Simulation summary

According to DFT-r2SCAN, Rb2W2O7 (Pbam) has a ΔE_hull of 8 meV per atom, a cohesive energy (E_coh) of 5.77 eV per atom, a ρ of 6.40 g/cm^3 and a ΔE_f with SOC of -2.371 eV per atom.
According to r²SCAN+U, the barium yttrium cobalt oxide Ba5Y8Co4O21 (I4/m) has a volume of 14.2 Å^3/atom.
At the DFT-r2SCAN level, VRhPdCu intermetallic (P4mm) shows a formation enthalpy of -0.24 eV per atom.
At the DFT-r2SCAN level, the barium rhodium copper antimonide BaRhCuSb2 (P4/nmm) shows a V_zz(Ba) of -1.96 ×10²¹ V/m², an asymmetry parameter η of the Ba EFG tensor of 0.00, a magnitude of e²qQ/h at the Ba site of 11.2 MHz, a position of the highest-frequency peak in the barium NQR spectrum of 5.60 MHz, a V_zz(Rh) of 0.44 ×10²¹ V/m² and an asymmetry parameter η of the Rh EFG tensor of 0.00.
According to DFT-r2SCAN, the zirconium manganese ruthenium boride Zr2MnRu5B2 (P4/mbm) has a μ_0M_s of 0.22 T and a spin polarisation at the Fermi level of 23 %.
At the DFT-r2SCAN level, La2Mg4CoCu intermetallic (Amm2) shows a d ln M/d ln V of 3.85 and a K of 46.2 GPa.
At the DFT-r2SCAN level, Zr3AsP2 (P63/mmc) shows a shear modulus G of 77.8 GPa, an elastic modulus (E) of 196 GPa, a negative ratio of transverse to axial strain of 0.26, a ρ of 5.93 g/cm^3, a K of 137 GPa and a universal anisotropy factor A_U of 0.54.
At the DFT-r2SCAN level, ZrCo5Ga7 intermetallic (Imm2) shows a mean atoms-in-molecules (AIM) charge on Zr of 1.56 e, a mean atoms-in-molecules (AIM) charge on Co of -0.29 e and a mean atoms-in-molecules (AIM) charge on Ga of -0.02 e.
According to DFT-r2SCAN, the zirconium ruthenium nitride Zr4Ru2N (Fd-3m) (remark: metallic, and in good metals electrons carry most of the heat) has a bulk-to-shear modulus ratio of 2.22, a P-wave velocity V_P of 6.04 km s⁻¹, a transverse acoustic velocity of 3.21 km s⁻¹, an average sound velocity of 3.58 km s⁻¹, a Debye temp. of 416 K and a κ_L,min of 1.1 W m-1 K-1.
At the DFT-r2SCAN level, the cesium yttrium manganese selenide CsYMnSe3 (Cmcm) shows a T_N of 96 K, a mean-field estimate of the ordering temperature of 221 K, a Weiss temperature of -279 K, an energy span of the magnon dispersion of 27 meV, a highest magnon speed of 17 km s⁻¹ and a smallest spin wave velocity of 0.16 km s⁻¹.
According to DFT-r2SCAN, the strontium lutetium silver sulfide SrLuAgS3 (C2/m) has an Ag–S nearest-neighbor distance of 2.50 Å, a Lu–S nearest-neighbor distance of 2.70 Å and a Sr–S nearest-neighbor distance of 2.97 Å.
According to DFT-r2SCAN, Zr4CO (Pnc2) has a reflectance at 450 nm of 44 %, a reflectance at 550 nm of 46 %, a reflectance at 633 nm of 47 % and a reflectance at 650 nm of 47 %.